tetragonal MnNi$_3$Ge (No. 129); PBE; atomic volume 12 Å³ per atom
tetragonal Cs$_4$AuSbCl$_{10}$ (No. 123); r2SCAN+rVV10; formation energy per atom -1.6 eV per atom
orthorhombic LaAlS$_3$ (No. 62); PBE; theoretical direct band gap 0.78 eV
tetragonal Na$_2$Li$_2$BaTe$_3$ (No. 99); HSEsol; theoretical energy gap 2.2 eV
monoclinic Pr$_2$CuGaO$_6$ (No. 14); r²SCAN; atomic volume 12 Å³ per atom
CeNiAl4 (Cmcm); r²SCAN; volumetric mass density 4.80 g/cm3; energy above the lowest-energy combination of other phases -3 meV/atom; cohesive energy E$_c$ 4.39 eV per atom; Fermi-level density of states 0.53 per eV per atom
tetragonal Sr$_5$MnBi$_3$O (No. 129); r²SCAN; volumetric mass density 6.10 g/cm3; energy above the lowest-energy combination of other phases 84 meV/atom; cohesive energy E$_c$ 3.51 eV per atom; Fermi-level density of states 0.24 per eV per atom
AlSeCl (Pnnm); r2SCAN+rVV10; volumetric mass density 3.07 g/cm3; energy above the lowest-energy combination of other phases 3 meV/atom; cohesive energy E$_c$ 3.96 eV per atom; vs measured: AlSeCl (monoclinic, P21/m): density 2.43 g/cm³
tetragonal SrRh$_4$BiAs$_2$ (No. 123); r²SCAN; B$_0$ 93 GPa
hexagonal TaV$_2$C$_2$ (No. 194); r²SCAN; formation energy per atom -0.5 eV per atom
orthorhombic GdBiThO$_2$ (No. 64); r²SCAN; largest atomic magnetic moment 6.88 Bohr magnetons; magnetization 0.00 T; ferromagnetic stabilization energy relative to the lowest competing magnetic order -4.2 meV per magnetic atom
rhombohedral ZnFe$_3$O$_6$ (No. 146); r²SCAN; largest atomic magnetic moment 3.75 Bohr magnetons; magnetization 0.12 T; ferromagnetic stabilization energy relative to the lowest competing magnetic order -256 meV per magnetic atom
2H-LiNbS2 (P63/mmc); r²SCAN; magnetic moment 0.0 μ_B/atom
cubic ScIn$_7$ (No. 225); r²SCAN; formation energy per atom -0.1 eV per atom
tetragonal ScRu$_2$Cu$_3$Zn$_4$ (No. 123); r²SCAN; B$_0$ 143 GPa
orthorhombic BaLu$_2$ZnO$_5$ (No. 71), treated as non-magnetic; PBE; theoretical energy gap 2.5 eV